HfZrO4 (space group Pc), W on Hf's site next to interstitial H, polar orthorhombic phase, Hf and Zr in alternate (001) planes, charge -1, spin 1, about C1 symmetry, nucleus: Zr with 7 O at 2.04 to 2.26 Å, 3.41 Å from the atom with the most spin; HSE06 (remark: hardly checked against measurements for such a metal; the isotropic part is numerically unsure by about 3 MHz; the isotropic part lacks core polarization); isotropic component of the ⁹¹Zr hyperfine tensor -6.88 MHz
monoclinic zirconium oxide (space group P2_1/c), substitutional Si impurity at the Zr site paired with a substitutional C impurity at the O site, charge +3, spin 1/2, on the O site with 3 Zr at a mean 2.09 Å, about C1 symmetry, nucleus: Zr with 6 O at 2.02 to 2.26 Å and 1 C at 2.73 Å, 2.73 Å from the atom with the most spin; DD-PBE0 on HSE06 geometries (remark: the isotropic part is numerically unsure by about 3 MHz; the isotropic part lacks core polarization); isotropic component of the ⁹¹Zr hyperfine tensor 16.5 MHz